Simulation summary

1. step in which adsorbed RhCl(PF3)2 and adsorbed H react to give adsorbed Rh(PF3)2 and adsorbed HCl on Al/Rh-terminated RhAl(110): harmonic transition-state theory on RPBE//rev-vdW-DF2 (remark: only an estimate, as no saddle converged) log10 of the forward rate coefficient in s⁻¹ per surface site at 200 °C, for unit coverages of the reactants 7.0, log10 of the forward rate coefficient in s⁻¹ per surface site at 300 °C, for unit coverages of the reactants 8.1, log10 of the forward rate coefficient in s⁻¹ per surface site at 400 °C, for unit coverages of the reactants 8.9, log10 of the site-normalized backward rate constant in s⁻¹ at unit coverages, 300 °C 9.6
2. decomposition of adsorbed Rh(CO)$_4$ to adsorbed Rh(CO)$_3$ and CO over the rhodium (111) surface with 4.0 preadsorbed CO per square nanometer, periodic surface cell of 1.01 square nanometres: harmonic transition-state theory on optB88-vdW//rev-vdW-DF2 (remark: the same calculation in rev-vdW-DF2 missed its lab check on clean surfaces' barriers; a ligand is bound by another atom than usual) 200 °C forward rate constant, log10(k/s⁻¹) 12.1, 300 °C forward rate constant, log10(k/s⁻¹) 12.3, 400 °C forward rate constant, log10(k/s⁻¹) 12.5
3. reaction Mo(PhEt)2* → Mo(cyclo[C(CHCH3)CHCHCHCHCH])(PhEt)* + H* on Mo(110) precovered with 4.6 CN per nm², 1.75 nm² cell, PhEt: ethylbenzene: harmonic transition-state theory on rev-vdW-DF2 (remark: this method missed its lab check on clean surfaces' barriers) 200 °C forward rate constant, log10(k/s⁻¹) 8.6, 300 °C forward rate constant, log10(k/s⁻¹) 9.3, 400 °C forward rate constant, log10(k/s⁻¹) 9.9, log10 of the site-normalized backward rate constant in s⁻¹ at unit coverages, 300 °C 4.7
4. reaction AlH(N(CH3)2)2* → AlH(N(CH3)2)* + N(CH3)2* on Al-terminated γ-TiAl(110): harmonic transition-state theory on r2SCAN+rVV10//rev-vdW-DF2 (remark: the same calculation in rev-vdW-DF2 missed its lab check on barriers; the slab's lower magnetic state isn't used) 200 °C forward rate constant, log10(k/s⁻¹) 2.3, 300 °C forward rate constant, log10(k/s⁻¹) 4.4, 400 °C forward rate constant, log10(k/s⁻¹) 5.8, log10 of the site-normalized backward rate constant in s⁻¹ at unit coverages, 300 °C 7.1, log10 of the reactive sticking probability at 300 °C 0.0
5. elementary step CH$_3$CH$_2$CHCH$_2$* + * → CH$_3$CHCHCH$_2$* + H* on Ru(10$\bar{1}$1): harmonic transition-state theory on RPBE//rev-vdW-DF2 200 °C forward rate constant, log10(k/s⁻¹) 11.6, 300 °C forward rate constant, log10(k/s⁻¹) 11.9, 400 °C forward rate constant, log10(k/s⁻¹) 12.1, log10 of the site-normalized backward rate constant in s⁻¹ at unit coverages, 300 °C 7.8, log10 of the reactive sticking probability at 300 °C -1.8
6. Mo(C$_6$H$_6$)* dissociation to Mo* + C$_6$H$_6$* over the Si-terminated tetragonal MoSi$_2$(112) slab: harmonic transition-state theory on r2SCAN+rVV10//rev-vdW-DF2 (remark: the same calculation in rev-vdW-DF2 missed its lab check on barriers; only an estimate, as no saddle converged) 200 °C forward rate constant, log10(k/s⁻¹) -10.4, 300 °C forward rate constant, log10(k/s⁻¹) -6.1, 400 °C forward rate constant, log10(k/s⁻¹) -3.1, log10 of the site-normalized backward rate constant in s⁻¹ at unit coverages, 300 °C 10.2
7. surface reaction CHOH* → HCO* + H* on the Si-terminated MnP-type RhSi(011) surface (axes b < a < c): harmonic transition-state theory on r2SCAN+rVV10//rev-vdW-DF2 (remark: the same calculation in rev-vdW-DF2 missed its lab check on barriers) 200 °C forward rate constant, log10(k/s⁻¹) 9.3, 300 °C forward rate constant, log10(k/s⁻¹) 10.0, 400 °C forward rate constant, log10(k/s⁻¹) 10.5, log10 of the site-normalized backward rate constant in s⁻¹ at unit coverages, 300 °C 5.6
8. c-[CCHCHCHCH]* → CHCHCHCHC* on Ir(111): harmonic transition-state theory on r2SCAN+rVV10//rev-vdW-DF2 (remark: the same calculation in rev-vdW-DF2 missed its lab check on barriers) 200 °C forward rate constant, log10(k/s⁻¹) 4.3, 300 °C forward rate constant, log10(k/s⁻¹) 5.9, 400 °C forward rate constant, log10(k/s⁻¹) 7.0, log10 k$_r$ (s⁻¹) for the reverse reaction at 300 °C -1.7